Computed values

With r2SCAN meta-GGA, we obtain for ordered Mg1.5Zn3.5Ag (space group R-3m) a R at λ = 450 nm of 76 %, a R at λ = 550 nm of 75 %, a R at λ = 633 nm of 74 % and a R at λ = 650 nm of 74 %.
With r²SCAN+U+rVV10, we obtain for F4H8N2OV (space group Pna21) a splitting between the top valence band and the next same-spin band of 0.00 eV and an E_VBM − E_VBM(opposite spin) of 2.47 eV.
Calculations on AuHfPdPt (space group I-4m2) with r2SCAN meta-GGA yield a bandwidth of hyperbolic dispersion of 0.01 eV and an average interband ε₂ between 800 and 2500 nm of 5.9.
With r2SCAN meta-GGA, we obtain for Mn2Pd8Zn (space group C2/m) a mean net atomic charge of Mn from Bader analysis of 0.91 e, a mean net atomic charge of Pd from Bader analysis of -0.30 e and a mean net atomic charge of Zn from Bader analysis of 0.55 e.
Calculations on HMnO10P3Rb (space group C2/c) with r²SCAN+U shifted to the HSE06 gap yield a n(589 nm) nearly ⊥ bc of 1.56, a refractive index along the b axis at 589 nm of 1.67 and a n (λ = 589 nm, E at 5° to c) of 1.69.
With r²SCAN+rVV10, we obtain for Cs2O4SbTl (space group I-4) a cell volume per atom of 23.7 A^3/atom.
Calculations on Pd3Zn (space group Pm-3m) with r2SCAN meta-GGA yield a colour parameter L* of 83, an a* value of -1, a CIELAB b* (+ yellow, − blue) of 3 and a CIE 1976 a,b chroma of 3.
With r²SCAN+rVV10, we obtain for Ba8BiI4Sb3 (space group R-3m) an energy above the hull (EAH) of 0.0 meV per atom, a cohesive energy of 3.81 eV/atom, a mass per unit volume of 4.98 g/cm^3 and a ΔE_f with SOC of -1.640 eV/atom.